Calculated properties

rev-vdW-DF2 gives the reaction SiClF3* → SiClF2* + F* on Si-terminated Mo5Si3(110) (remark: not checked against measurements) a reaction energy E_rxn, non-interacting separate adsorbates of -0.54 eV.
r2SCAN+rVV10 gives a single Mn adatom on Rh(111) (remark: this method missed its lab check on metal adatoms; the slab's magnetism may be an artefact) an E_ads (vs. isolated atom, negative = bound) of -3.719 eV.
DD-PBE0 on HSE06 geometries gives the complex formed by Ge at the Al position and Hf at the Al position (GeAl–HfAl) in α-Al2O3 (charge +1, spin 1/2, about C3 symmetry, nucleus: O with 4 Al at 1.86 to 1.98 Å, 4.91 Å from the atom with the most spin, mean of 3 alike) (remark: this charge is never the stable one) an isotropic ¹⁷O hyperfine constant A_iso of -3.49 MHz, an axial component of the ¹⁷O hyperfine tensor, (A∥ − A_iso)/2 of -0.80 MHz, an oxygen-17 quadrupole coupling constant (QCC) of 2.90 MHz and a spin-up minus spin-down electron count in the atom's Voronoi cell of 0.004 electrons.
HSE predicts that a missing oxygen atom with 2 added fluorine atoms near the Si(001)/Al2O3 interface (0.2 Å into the amorphous Al2O3 from interface 1, the upper (001) face of Si against Al2O3) (remark: one site in one model; not checked against measurements) has a binding energy of 2 F relative to free atoms (positive = bound), in charge state 0 before and after of 9.38 eV, an energy gained on binding 2 isolated fluorine atoms, Fermi level at the VBM of Si of 9.38 eV, an energy gained on binding 2 isolated fluorine atoms, Fermi level at mid-gap of Si of 9.38 eV and a binding energy relative to 2 free F atoms (positive if bound), Fermi level at the CBM of Si of 9.38 eV.
PBEsol on HSE06 geometries gives C on Si's site next to Ti on Si's site in β-Si3N4 (space group P63/m) (charge -1, spin 1/2, about Cs symmetry, nucleus: Ti with 5 N at 1.93 to 2.42 Å, part of the defect and with the most spin) (remark: not checked against measurements) a quadrupole coupling constant eQV_zz/h for titanium-47 of -25.0 MHz.
r²SCAN predicts that an O atom (bonded to 1 In and 3 Zn; 3.17 Å from the defect) at interstitial H (charge +1; as a hydroxyl; nearest metals Zn at 2.3 Å, Zn at 2.4 Å, Zn at 2.8 Å, Zn at 2.8 Å and Zn at 2.8 Å) in a-In-Zn-O (cation ratio In:Zn = 1:5) (remark: such values missed their lab check; a learned potential made the glass) has an oxygen-17 quadrupolar coupling C_Q of -1.56 MHz and an electric-field-gradient (EFG) asymmetry η of 0.24.
HSE gives Y at the Ge position (YGe) in quartz-type GeO2 (net spin 2 μB at charge +1 and 1 μB at charge 0) (remark: it has rearranged away from the named sites; the same atoms are lower as another defect; the spin is unsure; such energies were too low in their lab check) a vertical emission energy for radiative electron capture at charge state +1 of 2.63 eV, a vertical optical ionization energy, electron to the conduction band, initial charge state 0 of 5.47 eV, a vertical emission energy for radiative capture of a hole by the defect in charge state 0 of 0.11 eV and a vertical absorption energy for exciting a valence band electron to the defect at charge +1 of 2.95 eV.
LAK on r2SCAN geometries predicts that Ge-substituted InSb (F-43m, 3.12% Ge occupancy on the Sb site, 4.5×10²⁰ cm⁻³) (periodic array of neutral dopants, at the undoped r2SCAN+rVV10 lattice, no spin-orbit coupling) (remark: not checked against measurements) has a Fermi energy measured down from the top of the valence band in the dopant-free host with as many holes and a uniform neutralizing background of 0.198 eV.
B3LYP-D4/C-PCM predicts that intermediate 2 of the aqueous Al(OH)2(H2O)-SbH2 + HCl reaction (Al-Sb bond breaking, cluster model of AlSb) (3 further explicit waters, etchant at 1 mol/L, its parts already together, a path on which the metal first binds the new group; at this point: with the bond broken and a new group other than water on the metal) has a new bond–leaving group bond angle of 120 deg.
r2SCAN+rVV10 predicts that a parallel bilayer of CdI2-type ZnCl2 in AbC BcA stacking (sites lettered from the bottom, anions in capitals) (remark: not checked against measurements) has an energy difference ΔE from the AbC AbC configuration of -0.43 meV per unit cell.
r2SCAN+rVV10 predicts that the band of the C-C stretch of CH bonded to two C and Ru (mixed with the bend of CH bonded to two C and Ru; the 4th highest in wavenumber of 4 such; one mode per cell) at the reacting site after the step C5H5* → C5H4* + H* (earlier: Cp is adsorbed alone) on bare Ru(0001) (1.0 nm² cell) (remark: the product may have lower forms) has a d_avg of the bonds involved in the stretching mode of 1.474 Å, an axial component of the bond's Cartesian interatomic force constant of 18.5 eV/Å² and an assigned motion's contribution to the vibrational band of 45 %.
RPBE on rescaled r2SCAN geometries predicts that an extra N atom in amorphous Ta50Si20N30 (in one cell, at the most stable site, with nearby atoms Si 1.72, Ta 2.03, Ta 2.15, Ta 2.16 Å away, without zero-point energy) (remark: not checked against measurements; a learned potential made the glass) has a lowest site solution energy per atom referenced to gaseous N2 of -0.60 eV.
RPBE//rev-vdW-DF2 predicts that the reaction Ir(hfac)(CO)2* → Ir(hfac)(CO)* + CO* on Ir(111) precovered with 6.2 CH3 per nm² (1.61 nm² cell, hfac: hexafluoroacetylacetonate) has a transition-state level on the energy profile, with the gas-phase reactant as zero of 1.35 eV and a ΔETS relative to the clean surface (gas-phase reference for both) of 1.19 eV.
HISS predicts that a V_N–2H complex near the interface of SiO2 on the polar GaN faces (1.3 Å into the GaN from interface 1, the Ga face, (0001), of GaN against SiO2) (remark: one site in one model; one charge is only metastable; the defect moves or rebonds away from this site; includes a wider rearrangement of the stack; its depth differs with its charge; the same calculation in HSE06 missed its lab check) has a thermodynamic charge transition level ε(+1/0) referenced to the GaN valence band maximum of 4.51 eV.
r2SCAN on r2SCAN+rVV10 geometries predicts that a Hf atom (bonded to 4 N, and to O of the surface) of intact adsorbed Hf(NMe2)4 on AlN(10-10) with one OH adsorbed at each top-layer Al site and one H at each top-layer N site (coverage 1.08 per nm²) (remark: the surface is metastable, as it has a lower form; at best metastable, as a reacted form is lower) has a ground-state q_Bader(Hf) of 2.38 e, a Hf Bader charge (core-hole state, incl. hole charge) of 2.38 e and a ΔN_Bader of the adsorbate (core-hole state minus ground state, overestimates charge transfer) of 0.12.
r²SCAN predicts that a free-standing 1.13 nm thick (100) film of cubic HfN (space group Fm-3m) (5 atomic layers, 300 K, current along [001]) (remark: not checked against measurements) has a Sharvin conductance per unit width with EF shifted by -0.2 eV of 13.0 G₀/nm, a Sharvin conductance per unit width with EF shifted by -0.1 eV of 12.9 G₀/nm, a Sharvin conductance per unit width with EF shifted by +0.1 eV of 12.9 G₀/nm and a Sharvin conductance per unit width with EF shifted by +0.2 eV of 13.2 G₀/nm.
HSE predicts that a Ga dangling bond (backed by three As) with Ge in place of the Ga near the interface of Al2O3 on In0.5Ga0.5As(110) (0.8 Å into the In0.5Ga0.5As from interface 2, the lower (110) face of In0.5Ga0.5As against Al2O3) (remark: one site in one model; this method missed its lab check) has a Fermi contact coupling of 73Ge at the atom carrying the most spin, charge state +1 of -197.6 MHz.
r²SCAN gives an O atom (bonded to 3 In and 1 Ga; 3.89 Å from the defect) at an O vacancy holding one H (charge -1; as H on metal; the missing O was bonded to 1 In, 1 Ga and 1 Zn; nearest metals In at 1.9 Å, Ga at 2.0 Å, Zn at 2.4 Å, In at 2.5 Å and Ga at 3.0 Å) in amorphous In-Ga-Zn oxide (In:Ga:Zn = 3:2:1) (remark: such values missed their lab check; a learned potential made the glass; it may ionize in a larger cell; metals trap two of the electrons, and in HSE06 such forms are almost never as stable as charge +1; includes a lasting rearrangement of the glass) an oxygen-17 quadrupolar coupling C_Q of -2.12 MHz and an electric-field-gradient (EFG) asymmetry η of 0.17.
r²SCAN predicts that a Ga dangling bond (backed by three N) with added SH near the interface of Al2SiO5 on GaN(0001) (0.8 Å into the GaN from interface 1, the Ga face, (0001), of GaN against Al2SiO5) (remark: one site in one model; the site was built around H, so may be tight; a lower structure may be missing; the passivant also bonds to other atoms; a nearby site is lower; a lower state of another sort isn't counted; its depth differs with its charge; not checked against measurements) has an E_bind (>0 = bound) relative to free SH•, charge 0 before and after of 1.10 eV and a ΔEb (positive if bound) relative to a free SH radical for EF = E_CBM(GaN) of 1.10 eV.
r²SCAN gives a Ga atom (bonded to 4 O; 3.92 Å from the defect) at an O vacancy holding two H (charge 0; as two H on metals; the missing O was bonded to 2 Ga and 1 Zn; nearest metals Ga at 1.8 Å, Ga at 1.9 Å, Zn at 2.5 Å, Ga at 2.6 Å and Zn at 3.2 Å) in amorphous In-Ga-Zn-O (In:Ga:Zn = 1:3:6) (remark: not checked against measurements; a learned potential made the glass; with the core hole its sign may differ) an initial-state contribution to the Ga 1s binding energy shift from the average over Ga atoms in the defect-free film of 0.58 eV and an initial-state Ga 1s core-level binding energy shift relative to the same atom in the defect-free structure of -0.08 eV.
r2SCAN with semicore states gives an O atom (bonded to 1 In, 1 Ga and 1 Zn at 1.83 to 2.14 Å) in amorphous In-Ga-Zn-O (In:Ga:Zn = 2:1:3) (defect-free, quenched sample 4) (remark: such values missed their lab check; a learned potential made the glass; the sign means little, as η is near 1) an oxygen-17 quadrupolar coupling C_Q of 3.98 MHz.
HSE06 on r2SCAN geometries predicts that a Zn atom (bonded to 4 O; 3.74 Å from the defect) at an O vacancy holding two H (charge 0; as two H on metals; the missing O was bonded to 3 In and 1 Zn; nearest metals In at 1.7 Å, Zn at 2.3 Å, In at 2.4 Å, In at 2.7 Å and In at 3.6 Å) in a-In-Zn-O (cation ratio In:Zn = 1:3) (remark: such values missed their lab check; a learned potential made the glass; the sign means little, as η is near 1) has a ⁶⁷Zn quadrupole coupling constant (C_Q) of -23.9 MHz.
HSE06 on r2SCAN geometries gives an O atom (bonded to 2 In, 1 Ga and 1 Zn; to 2 In and 1 Ga without the defect; 2.52 Å from the defect) at an O vacancy with one H 2.1 Å away (charge -1; as H on metal; the missing O was bonded to 2 Ga and 1 Zn; the metals nearest to the vacant site are Ga at 1.6 Å, Zn at 1.9 Å, Ga at 1.9 Å, Ga at 2.7 Å and Zn at 3.4 Å) in amorphous In-Ga-Zn-O (In:Ga:Zn = 2:1:1) (remark: such values missed their lab check; a learned potential made the glass; it may ionize in a larger cell; metals trap two of the electrons, and in HSE06 such forms are almost never as stable as charge +1) an oxygen-17 quadrupolar coupling C_Q of 2.87 MHz.
HSE06 on r2SCAN geometries gives a Ga atom (with a share of the trapped electrons; neighbours O at 1.88, 1.89 and 2.01 Å; nearest metal Ga at 2.43 Å; 1.48 Å from the defect) at an O vacancy (charge 0; the missing O was bonded to 3 Ga; nearest metals Ga at 1.5 Å, Ga at 1.6 Å, Ga at 2.6 Å, Ga at 3.5 Å and Zn at 3.5 Å) in amorphous In-Ga-Zn oxide (In:Ga:Zn = 1:4:1) (remark: such values missed their lab check; a learned potential made the glass; the sign means little, as η is near 1) a ⁷¹Ga quadrupolar coupling constant C_Q of 29.3 MHz and an electric-field-gradient (EFG) asymmetry η of 0.98.